Calculated properties

1. monoclinic ZrO2 (P21/c), C on O's site next to Ge on Zr's site, charge +1, spin 1/2, on the O site with 4 Zr at a mean 2.21 Å, about C1 symmetry, nucleus: Zr with 7 O at 2.02 to 2.33 Å, 3.24 Å from the atom with the most spin: HSE06 (remark: this charge is never the stable one) quadrupolar coupling constant of ⁹¹Zr -38.2 MHz, ηQ 0.40, site spin magnetisation (Voronoi-cell integration) 0.009 electrons, s contribution to the site's PAW-sphere spin magnetisation 0.002 electrons, site-projected net spin of p character (PAW sphere) 0.001 electrons, Nd↑ − Nd↓ in the atom's PAW sphere 0.006 electrons
2. hafnium zirconium oxide HfZrO₄ (Pc), pair made of substitutional Sc on the Hf site and substitutional Sr on the Hf site (Sc_Hf–Sr_Hf), polar orthorhombic phase, Hf and Zr in alternate (001) planes, charge 0, spin 1/2, about C1 symmetry, nucleus: Zr with 7 O at 2.01 to 2.29 Å, 4.04 Å from the atom with the most spin: HSE06 (remark: a lower, rearranged state exists) quadrupolar coupling constant of ⁹¹Zr 24.4 MHz, ηQ 0.39, site spin magnetisation (Voronoi-cell integration) 0.009 electrons, s contribution to the site's PAW-sphere spin magnetisation 0.003 electrons, site-projected net spin of p character (PAW sphere) 0.003 electrons, Nd↑ − Nd↓ in the atom's PAW sphere 0.003 electrons